ordered InAs0.5P0.25Sb0.25 [I-4] was studied in DFT-HSE06 (remark: without LO-TO splitting), where its maximum zone-center phonon frequency (no LO-TO splitting) equals 300 1/cm. the indium aluminum arsenide InAl5As6 [R3] was studied in DFT-PBEsol (remark: without LO-TO splitting), where its maximum zone-center phonon frequency (no LO-TO splitting) equals 353 1/cm. the lead aluminum hafnium selenide PbAl2HfSe6 [R-3] was studied in DFT-PBEsol, where its E_form equals -0.87 eV atom⁻¹. Cl2 I4 Sn1 Zr1 [P-1] was studied in CAM-B3LYP, where its incompressibility equals 11 GPa. Within DFT-r2SCAN, the lithium silver bismuth chloride LiAg2BiCl6 [R3] (remark: doubtful) is found to have a harmonic average of the effective mass of holes over crystal directions of 2.285 m_0. the In-Au-Bi compound InAu2Bi [Pm] (at 2 GPa) was studied in DFT-r2SCAN, where its V/N equals 22.5 Å^3/atom. Sc3Rh2In3 [P-62m] was studied in DFT-PBEsol, where its 300 K lattice-scattering resistivity in the basal plane equals 31.67 μΩ·cm, its phonon-limited electrical resistivity ρ_c at 300 K equals 19.28 μΩ·cm, its electron-phonon coupling constant λ equals 0.408 and its electron mean free path at 300 K equals 5.315 nm. Within DFT-PBEsol, ZrPdNiGa [F-43m] (on the lattice of ZrPdNiSn) is found to have a net magnetization of 0.00 μ_B/atom. In2S3 [R-3c] (-3% biaxial strain in the (11-20) plane) was studied in DFT-PBEsol, where its strain energy per atom equals 14.32 meV atom⁻¹ and its average in-plane stress (tensile positive) equals -3.572 GPa. Within DFT (LDA), Mo2C [P-3m1] (on the lattice of Ta2C) is found to have a DOS within ~0.2 eV of E_F of 0.617 states/eV per atom and a mean carrier speed at the Fermi energy of 5.261 10⁵ m/s. Within DFT-r2SCAN, the Co-Ni-Al compound Co3NiAl8 [Pm-3m] is found to have a V/N of 14.8 Å^3/atom. Within DFT (LDA), the tantalum niobium nitride Ta2NbN3 [P-62c] is found to have an E_form of -1.57 eV atom⁻¹.